First-principles data

| formula | symmetry | case | theory | remark | result |
|---|---|---|---|---|---|
| hexagonal zinc monosulfide | - | boron-for-zinc substitution, sublattice concentration 1/18 | r²SCAN | doubtful | total magnetization of the cell 0.250 μ_B; highest spin moment of any atom 0.036 μ_B |
| RuPt8 | I4/mmm | Pd substituting for Pt (next to 10 Pt and 2 Ru), 1 in 24 | SCAN+rVV10 | - | electronic density of states near the Fermi level (within about 0.4 eV) 1.436 states/eV per atom |
| MnFeNi6 | P4/mmm | Co substituting for Ni (next to 2 Fe, 2 Mn and 8 Ni), 1 in 24 | EV93 | - | electronic density of states near the Fermi level (within about 0.4 eV) 0.723 states/eV per atom; near-E_F spin polarization -30.11 %; total magnetization of the cell 41.04 μ_B; highest spin moment of any atom 3.353 μ_B |
| Mn2FeC6N6 | P-31m | neutral N vacancy, 30-atom cell, from the pure elements | GGA-PBEsol | - | E_f 3.34 eV |
| (111) Co6BSn2 surface | #225 | 8.6 Å film | GGA-PBEsol | - | theoretical band gap 0.00 eV |
| W3Mo2S6Se4 | Cm | sheet, 2 layers | HSE06+D3(BJ) | - | theoretical band gap 1.79 eV |
| (110) NbNiAl2 surface | #123 | 4.0 Å film | PET-OMat-S (machine-learned potential) | - | γ_surf 1.65 J/m^2 |
| K2TlAsCl6 | #146 | - | DD-r²SCANH | - | theoretical width of the largest electronic gap close to E_F 3.808 eV; theoretical energy separation between the highest filled and lowest empty states 3.808 eV |
| AgZnGa | #156 | Al substituting for Ga (AlGa), 1 in 9 | TM | doubtful | electronic density of states near the Fermi level (within about 0.4 eV) 0.350 states/eV per atom |
| BaZn3P3 | #223 | Cd substituting for Zn (CdZn), 1 in 12 | DFT-LDA | doubtful: it includes the strain energy of another functional's geometry | energy of substitution 0.64 eV |
| MgNi6Ga8 | #148 | - | GGA-PBEsol | - | theoretical band gap 0.00 eV |
| Si5C3 | #156 | - | HSE | - | electronic density of states near the Fermi level (within about 0.4 eV) 0.165 states/eV per atom |
| Sc2ZnN | Cmcm | (001) surface, 4.4 Å film | GGA-PBEsol | - | γ_surf 1.44 J/m^2 |
| Ta2Mo2CN | #164 | - | GGA-PBEsol | - | compression modulus 277 GPa |
| ordered Mg0.25Zn0.75S0.875Se0.125 | #156 | In substituting for Zn (InZn) (site 3 of 6), 1 in 18 | DD-PBE0 | - | theoretical width of the largest electronic gap close to E_F 2.130 eV; theoretical energy separation between the highest filled and lowest empty states 0.000 eV |
| La2Hf2O5Se2 | #139 | - | MACE-MPA-0 (machine-learned potential) | - | elastic modulus C44 36.15 GPa; Hill-averaged Poisson ratio 0.286; polycrystalline longitudinal sound velocity 4.852 km/s; S-wave velocity of the polycrystalline material 2.657 km/s; Debye temperature (elastic) 331.3 K |